DFT results

orthorhombic tantalum(V) nitride, Pb-for-Ta substitution (PbTa), site 8f (6 × N, mean bond length 2.09 Å) by DD-RSH-CAM (remark: this method missed its lab check) => highest stable defect charge state 3 e
(-111)-oriented monoclinic ZrO2 after surface hydroxylation (4.5 × 10¹⁴ OH/cm² in bridging sites), surface Zr atom (bonded to 6 O, and to Cl of the adsorbate; 1.2 Å below the adsorbate-free surface's top heavy atom) beside intact adsorbed TaCl5, coverage = 0.75/nm2 by PBEsol ΔSCF on r2SCAN+rVV10 geometries (remark: its lab check passed, but had no case like this; its calibration, in a metal, may not carry over; a bond of the surface opens; less sure for a transition metal in a compound) => EB(Zr 3d5/2) (adsorbate-free surface E_vac = 0, calibrated to one experimental line) 186.22 eV
SiO2(101) (α-cristobalite, 4.9 single silanols/nm²), band of the umbrella of CH3 bonded to N (4 modes per cell) at the reacting site after the step O-SiMe3* + ZrCp(NMe2)3 → O-Zr(C5H5)(NMe2)2* + SiMe3(NMe2) (earlier: SiMe3(NMe2) binds at O-H and loses NMe2 as HNMe2), lateral cell size 1.6 nm² by rev-vdW-DF2 (remark: such values missed their lab check in r2SCAN+rVV10; the product may have lower forms) => mean harmonic wavenumber weighted by IR intensity 1400 cm⁻¹
Pt(MeCp)Me3 adsorbed on fluorinated rutile TiO2(110), with 5.2 terminal F and 5.2 bridging F per nm², coverage 0.87 per nm², intact by RPBE-D3//r2SCAN+rVV10 (remark: not checked against measurements; its spin isn't that in which it was relaxed; the gap nearly closes, so it's sensitive to the cell and method; depends on the slab's thickness; the surface is metastable, as it has a lower form) => Ead (negative values indicate attraction to the surface) -0.89 eV
AlI3 on Al/Rh-terminated RhAl(110) with 4.9 preadsorbed I atoms/nm², simulation cell of 1.01 nm² in the surface plane by RPBE//rev-vdW-DF2 (remark: the same calculation in rev-vdW-DF2 missed its lab check on clean surfaces; an adsorbed state may be short-lived) => adsorption energy, with more negative values meaning stronger binding 1.40 eV
In-Ga-Zn oxide (amorphous, 2:1:3 metal atomic ratio), O atom (bonded to 1 In and 2 Zn; to 1 In and 3 Zn without the defect; 3.28 Å from the defect) at interstitial H (charge -1; as H on metal; nearest metals Zn at 1.7 Å, In at 1.9 Å, Zn at 2.9 Å, Zn at 3.4 Å and Ga at 3.5 Å) by HSE06 on r2SCAN geometries (remark: such values missed their lab check; a learned potential made the glass; usually not the lowest form at this charge; includes a lasting rearrangement of the glass) => ¹⁷O QCC (C_Q) 3.71 MHz
homogeneous gas-phase addition reaction MoO2(acac)2 + HCHO → Mo(HCOO)(acac)2(OH), acac: acetylacetonate by PBE0-D3(BJ)//ωB97X-D3(BJ) (remark: not checked against measurements) => H(TS) − H(separated reactants) at 298 K for triplet step 2 of 2 139.0 kJ mol⁻¹
MoSi2(110) surface step MoCl4(a) → MoCl3(a) + Cl(a) (tetragonal phase, Mo/Si-terminated) by harmonic transition-state theory on r2SCAN+rVV10//rev-vdW-DF2 (remark: the same calculation in rev-vdW-DF2 missed its lab check on barriers) => decadic logarithm of the forward rate coefficient in s⁻¹ at 200 °C 7.0, decadic logarithm of the forward rate coefficient in s⁻¹ at 300 °C 8.1, decadic logarithm of the forward rate coefficient in s⁻¹ at 400 °C 8.8, 300 °C reverse rate constant per site at unit coverages, log10(k/s⁻¹) 9.9, log10 of the reactive sticking coefficient at 300 °C 0.0
α-alumina in R-3c, no. 167, Ge-Cl pair (GeAl–ClO), charge -1, spin 1/2, about C1 symmetry, nucleus: Al with 6 O at 1.87 to 2.06 Å, 2.82 Å from the atom with the most spin by PBEsol on HSE06 geometries (remark: the isotropic part lacks core polarization) => isotropic ²⁷Al HFCC 70.3 MHz, ²⁷Al anisotropic hyperfine constant b (A∥ = a + 2b) 5.62 MHz
CH3OH* → CH3O* + H* step on ruthenium(0001) carrying 3.1 preadsorbed N,N'-dimethylacetamidinate (Me-amd) ligands per nm², 1.59 nm² cell, Me-amd: N,N'-dimethylacetamidinate by r2SCAN+rVV10//rev-vdW-DF2 (remark: the same calculation in rev-vdW-DF2 missed its lab check on clean surfaces' barriers) => activation energy from the adsorbed reactant 0.55 eV, reverse activation barrier from the separately adsorbed products 1.23 eV, transition-state energy relative to the gas-phase reactant 0.20 eV
organosilicate glass (SiCOH) with one methyl group to three Si (modelled as Si30C10O55H30), reaction Si-O + CH3OH → Si-OCH3 + H-O of one molecule with one Si-O bond, at one 1.62 Å bond picked for a low transition state, with the attacked Si bonded to 4 O, and the leaving O to 2 Si at an angle of 122° to the bond, at the transition state by r2SCAN+rVV10 (remark: the glass is a bond-switching model; a higher saddle may lie on the way) => imaginary frequency (rest of the glass fixed) 857 cm⁻¹, distance between the attacked Si and the leaving O 1.87 Å, distance between the attacked Si and the O of the molecule 1.75 Å, O(molecule)–H(transferred) distance 1.16 Å, separation between the departing oxygen and the hydrogen being transferred 1.24 Å
an O vacancy with added F near the interface of monoclinic HfO2(001) on amorphous SiO2, 2.0 Å into the amorphous SiO2 from interface 1 by HISS (remark: one site in one model; a metastable level in HSE06; the passivant doesn't stay bonded at the defect; the same calculation in HSE06 missed its lab check) => (+1/0) charge transition level above the VBM of monoclinic HfO2 6.33 eV, (0/-1) charge transition level above the VBM of monoclinic HfO2 4.86 eV
tetragonal tungsten disilicide in I4/mmm, no. 139, vacancy-assisted Sc migration, W-site substitutional–vacancy pair, vacancy also on the W site by optB86b-vdW on r2SCAN geometries (remark: not checked against measurements; may not be converged with the cell's size) => solute–vacancy binding enthalpy at 0 K (positive when the pair is bound) 0.12 eV
Mo in Im-3m, free-standing 1.18 nm thick (111) film, 13 atomic layers, with 5.8 N atoms/nm² adsorbed in an ordered layer on the top face by PBEsol on rescaled r2SCAN geometries (remark: not checked against measurements) => E_ads per N atom (vs. ½ N2, negative = exothermic, ZPE excluded) -1.78 eV
wurtzite gallium nitride in P6_3mc, no. 186, Au interstitial defect (Au_{i}), charge +1, atom: Au with 2 N at 1.97 to 2.04 Å and 4 Ga at 2.26 to 2.73 Å, part of the defect by HSE06 ΔSCF on r2SCAN geometries (remark: such values missed their lab check, which had only other elements; the frozen core may make Au's shifts too large) => ΔEB(Au 4f) relative to Au_Ga (q = -2) 3.90 eV
bare (0001) face of beta-Si3N4, C atom (in C5HF6O2; bonded to 3 F and C; one of 2 alike) of reacted hexafluoroacetylacetone (enol) (split into C5HF6O2 (on N and Si) and H (on N)), coverage = 0.67/nm2 by r2SCAN+rVV10 (remark: the surface is metastable, as it has a lower form; other products may be lower) => min. C-F bond distance 1.33 Å, distance from C to its farthest bonded F neighbor 1.36 Å, internuclear distance of the carbon-carbon bond 1.56 Å, height relative to the topmost heavy atom of the surface before adsorption 2.1 Å